Within r2SCAN+rVV10, the band of the rock of CH3 bonded to N (one mode per cell) at the reacting site after the step O-H* + (O)2Hf(NEtMe)2* → (O)3Hf(NEtMe)* + HNEtMe (earlier: Hf(NEtMe)4 binds at O-H and loses NEtMe as HNEtMe, then the grafted group loses NEtMe as HNEtMe to another O-H) on amorphous SiO₂ slab bearing 4.1 OH per square nanometer of surface (cell covering 1.5 square nanometres) (remark: one small patch, and a learned potential made the glass; the product may have lower forms) is found to have a contrib. of named motion to band of 80 %.

Within r2SCAN+rVV10, the band of the Si-Si stretch of Si bonded to two Si (mixed with the motion of the slab's own bonds; one mode per cell) at the reacting site after the step SiH2* → Si* + H2(g) (bridging the two atoms of one dimer (Si and Si)) on otherwise unpassivated Si(001)-2×1 surface (cell covering 2.4 square nanometres) (remark: the product may have lower forms) is found to have a contrib. of named motion to band of 78 %.

The band of the scissor of NH2 bonded to Si (mixed with the scissor of NH2 bonded to Hf and Si; 3 modes per cell) at the reacting site after the step N-H* + HfCl4 → N-HfCl3* + HCl on amorphous Si₃N₄ surface carrying 4.3 × 10¹⁴ NH₂/cm² and 4.3 × 10¹⁴ NH/cm² (cell covering 1.2 square nanometres) was studied in r2SCAN+rVV10 (remark: one small patch, and a learned potential made the glass; the product may have lower forms), where its contrib. of named motion to band equals 64 %.

Within r2SCAN+rVV10, the band of the Al-O stretch of OH bonded to Al (mixed with the antisymmetric Al-O stretch of OH bonded to three Al; the 3rd highest in wavenumber of 3 such; one mode per cell) on amorphous Al2O3 with 7.2 OH per nm² (1.1 nm² cell) (remark: one small patch, and a learned potential made the glass; less sure, as it couples to atoms that were held) is found to have a contrib. of named motion to band of 30 %.

Within r2SCAN+rVV10, the band of the bend of OH bonded to two Hf (mixed with the Hf-O stretch of OH bonded to two Hf; the 4th highest in wavenumber of 4 such; one mode per cell) at the reacting site after the step O-H* + HfCl4 → O-HfCl3* + HCl on amorphous HfO2 with 6.7 OH per nm² (1.2 nm² cell) (remark: one small patch, and a learned potential made the glass; the product may have lower forms) is found to have a contrib. of named motion to band of 67 %.